formula; space group; case; theory; remark; result
calcium lutetium oxide (CaLu2O4); No. 63; mobile electrons; HSE06 with spin–orbit coupling; -; "thermopower S with 1e+18 carriers/cm³ at 600 K -550 μV/K; thermopower S with 1e+19 carriers/cm³ at 600 K -353 μV/K; thermopower S with 1e+20 carriers/cm³ at 600 K -168 μV/K; thermopower S with 1e+21 carriers/cm³ at 600 K -47 μV/K"
calcium molybdenum oxide (CaMo2O7); No. 4; mobile electrons; HSE06 with spin–orbit coupling; The electrons are so heavy that they may hop rather than move in bands, which the calculation assumes; "thermopower S with 1e+18 carriers/cm³ at 600 K -792 μV/K; thermopower S with 1e+19 carriers/cm³ at 600 K -593 μV/K; thermopower S with 1e+20 carriers/cm³ at 600 K -395 μV/K; thermopower S with 1e+21 carriers/cm³ at 600 K -195 μV/K"
CaCu2Ge2; I4/mmm; electrons; r2SCAN with spin–orbit coupling; The undoped crystal's own electrons and holes change the coefficient by 10 μV/K or more up to 10²¹ per cm³ at 300 K, up to 10²¹ at 600 K and up to 10²¹ at 900 K, and the second set's often at heavier doping and lower temperature too. Those values, of which some even have their sign reversed, hang on the overlap, and on giving electrons and holes the same relaxation time. r2SCAN can close a real gap; "thermopower S with 1e+18 carriers/cm³ at 600 K 4 μV/K; thermopower S with 1e+19 carriers/cm³ at 600 K 4 μV/K; thermopower S with 1e+20 carriers/cm³ at 600 K 4 μV/K; thermopower S with 1e+21 carriers/cm³ at 600 K 4 μV/K"
tetragonal SrSnO3; I4/mcm; holes; HSE06 with spin–orbit coupling; -; "thermopower S with 1e+18 carriers/cm³ at 600 K 809 μV/K; thermopower S with 1e+19 carriers/cm³ at 600 K 610 μV/K; thermopower S with 1e+20 carriers/cm³ at 600 K 412 μV/K; thermopower S with 1e+21 carriers/cm³ at 600 K 216 μV/K"
Ag2SnSiS4; No. 31; mobile electrons; HSE06 with spin–orbit coupling; -; "thermopower S with 1e+18 carriers/cm³ at 600 K -626 μV/K; thermopower S with 1e+19 carriers/cm³ at 600 K -428 μV/K; thermopower S with 1e+20 carriers/cm³ at 600 K -237 μV/K; thermopower S with 1e+21 carriers/cm³ at 600 K -86 μV/K"
silicon(IV) oxide; No. 122; p-type transport; r2SCAN with spin–orbit coupling; -; "thermopower S with 1e+18 carriers/cm³ at 600 K 848 μV/K; thermopower S with 1e+19 carriers/cm³ at 600 K 649 μV/K; thermopower S with 1e+20 carriers/cm³ at 600 K 452 μV/K; thermopower S with 1e+21 carriers/cm³ at 600 K 261 μV/K"
lithium calcium hafnium fluoride (Li2CaHfF8); No. 82; mobile electrons; r2SCAN with spin–orbit coupling; The electrons are so heavy that they may hop rather than move in bands, which the calculation assumes; "thermopower S with 1e+18 carriers/cm³ at 600 K -821 μV/K; thermopower S with 1e+19 carriers/cm³ at 600 K -622 μV/K; thermopower S with 1e+20 carriers/cm³ at 600 K -424 μV/K; thermopower S with 1e+21 carriers/cm³ at 600 K -220 μV/K"
lithium tantalum oxide (Li7TaO6); No. 146; mobile electrons; r2SCAN with spin–orbit coupling; The electrons are so heavy that they may hop rather than move in bands, which the calculation assumes; "thermopower S with 1e+18 carriers/cm³ at 600 K -839 μV/K; thermopower S with 1e+19 carriers/cm³ at 600 K -641 μV/K; thermopower S with 1e+20 carriers/cm³ at 600 K -442 μV/K; thermopower S with 1e+21 carriers/cm³ at 600 K -241 μV/K"
ZrOTe; P4/nmm; electrons; HSE06 with spin–orbit coupling; -; "thermopower S with 1e+18 carriers/cm³ at 600 K -738 μV/K; thermopower S with 1e+19 carriers/cm³ at 600 K -540 μV/K; thermopower S with 1e+20 carriers/cm³ at 600 K -344 μV/K; thermopower S with 1e+21 carriers/cm³ at 600 K -164 μV/K"
calcium bismuth tin oxide (CaBi2SnO6); No. 146; p-type transport; r2SCAN with spin–orbit coupling; The holes are so heavy that they may hop rather than move in bands, which the calculation assumes; "thermopower S with 1e+18 carriers/cm³ at 600 K 824 μV/K; thermopower S with 1e+19 carriers/cm³ at 600 K 626 μV/K; thermopower S with 1e+20 carriers/cm³ at 600 K 427 μV/K; thermopower S with 1e+21 carriers/cm³ at 600 K 226 μV/K"
rubidium gold bromide (RbAuBr3); No. 12; p-type transport; HSE06 with spin–orbit coupling; -; "thermopower S with 1e+18 carriers/cm³ at 600 K 581 μV/K; thermopower S with 1e+19 carriers/cm³ at 600 K 388 μV/K; thermopower S with 1e+20 carriers/cm³ at 600 K 207 μV/K; thermopower S with 1e+21 carriers/cm³ at 600 K 65 μV/K"
Ba2Ca2BiSbS; No. 107; mobile electrons; r2SCAN with spin–orbit coupling; The undoped crystal's own electrons and holes change the coefficient by 10 μV/K or more up to 10¹⁸ per cm³ at 600 K and up to 10¹⁹ at 900 K, and the second set's often at heavier doping and lower temperature too. Those values hang on the gap, and on giving electrons and holes the same relaxation time. r2SCAN usually makes a gap too narrow. HSE06 gives these bands a gap of 0.56 eV; "thermopower S with 1e+18 carriers/cm³ at 600 K -346 μV/K; thermopower S with 1e+19 carriers/cm³ at 600 K -249 μV/K; thermopower S with 1e+20 carriers/cm³ at 600 K -101 μV/K"